α-cristobalite SiO2(101) with 4.9 single silanols per nm², O atom (in C4H10AlO3; bonded to 2 O) of the adsorbed product of the step O-AlEt2* + O3 → O-AlEt(OOOEt)* (earlier: AlEt3 monomer binds at O-H and loses Et as C2H6), coverage 0.61 per nm² by r²SCAN+rVV10 (remark: the product may have lower forms) → shortest bond length O-O 1.43 Å, longest bond length O-O 1.45 Å, height above the adsorbate-free surface's top heavy atom 2.3 Å